Simulation summary

When a missing Al atom in Pd2Al3 (No. 164) (Al (1a) site) is calculated with PBEsol + dilute-defect thermodynamics (remark: not checked against measurements), the effective energy of formation of the defect at low temperature, stoichiometric crystal is 2.02 eV. We ran PBEsol + dilute-defect thermodynamics on the Al self-interstitial in Al2La (No. 227) (remark: not checked against measurements) and found that its effective energy of formation of the defect at low temperature, stoichiometric crystal is 3.44 eV. We ran RPBE + dilute-defect thermodynamics on an Al antisite on the Os site in OsAl (No. 221) (remark: not checked against measurements) and found that its effective energy of formation of the defect at low temperature, stoichiometric crystal is 0.98 eV. We ran RPBE + dilute-defect thermodynamics on Os vacancy in OsSi (Pm-3m) (remark: not checked against measurements) and found that its effective energy of formation of the defect at low temperature, stoichiometric crystal is 0.94 eV.